{"formula": "Mg2Sb3(BF4)4F9", "sg": "P1", "xc": "r2SCAN+rVV10", "calculated bandgap [eV]": 5.07}
{"formula": "NaCoGe2O6", "sg": "P-31m", "xc": "HSE06", "calculated bandgap [eV]": 5.08}
{"formula": "10H-SiC", "sg": "P3m1", "observed": "SiC (6H, P63mc): band gap = 3.0 eV (298 K)", "xc": "r2SCANh", "calculated bandgap [eV]": 2.96}
{"formula": "Sc3MgIr4", "sg": "Im-3m", "xc": "r²SCAN", "calculated bandgap [eV]": 0.00}
{"formula": "MgCdZnAs2", "sg": "P3m1", "xc": "HSE06", "calculated bandgap [eV]": 0.56}
{"formula": "Ba4AlTaO8", "sg": "P2_1/c", "xc": "HSE06", "calculated bandgap [eV]": 5.02}
{"formula": "K5Re(CN)6", "sg": "C2/m", "xc": "DD-r2SCANH with spin-orbit coupling", "calculated bandgap [eV]": 5.42}
{"formula": "GaCl2F", "sg": "Immm", "xc": "HSE06", "calculated bandgap [eV]": 5.21}
{"formula": "ScPSe4", "sg": "C2/m", "xc": "HSE06", "calculated bandgap [eV]": 1.72}
{"formula": "CuMo2O7", "sg": "P2/c", "xc": "r2SCAN+U", "calculated bandgap [eV]": 2.24}
{"formula": "BePO2N", "sg": "Cm", "xc": "HSE06", "calculated bandgap [eV]": 7.25}
{"formula": "Zn2In", "sg": "P6_3/mmc", "xc": "r²SCAN", "calculated bandgap [eV]": 0.00}